At the DFT-r2SCAN level, the Sr-Ca-Pd-Al compound SrCaPd2Al4 [Amm2] shows a N(EF) of 0.41 per eV per atom.

According to DFT-HSE06, ThAm2O6 (thorium americium oxide) [P-3m1] has a calculated band-gap energy of 1.30 eV.

According to DFT-r2SCAN, the Ca-Y-Pt compound Ca2YPt3 [Cmmm] has an yttrium 4d occupation number per atom of 2.1, a band center ε_4d − EF of occupied Y states of -3.19 eV, a platinum 5d occupation number per atom of 9.3 and a band center ε_5d − EF of occupied Pt states of -3.04 eV.

According to r²SCAN+rVV10, C12H12Ag2CoN8 [P-421c] has a shear modulus G of 10.6 GPa, an elastic modulus of 27.4 GPa, a negative ratio of transverse to axial strain of 0.30, a ρ_calc of 2.38 g/cm3, a bulk modulus (K) of 22.2 GPa and an A^U of 0.56.